DFT results

Task: estimate the r2SCAN+rVV10 on rescaled r2SCAN geometries result for Cl at a vacancy trap on the C sublattice of titanium aluminum carbide (Ti$_2$AlC) (space group P6$_3$/mmc, hexagonal) (remark: not checked against measurements).
Answer: log10 of the vacancy-to-host-atom ratio at which half of the chlorine is trapped at 100 °C -33.6, log10 of the vacancy-to-host-atom ratio at which half of the chlorine is trapped at 400 °C -18.7 and log10 of the vacancy-to-host-atom ratio at which half of the chlorine is trapped at 800 °C -11.8

Task: estimate the PBEsol on rescaled r2SCAN geometries result for Cl at a vacancy trap on the B sublattice of titanium boride (TiB$_2$) (space group P6/mmm, hexagonal) (remark: not checked against measurements).
Answer: log10 of the vacancy-to-host-atom ratio at which half of the chlorine is trapped at 100 °C -91.4, log10 of the vacancy-to-host-atom ratio at which half of the chlorine is trapped at 400 °C -50.9 and log10 of the vacancy-to-host-atom ratio at which half of the chlorine is trapped at 800 °C -32.1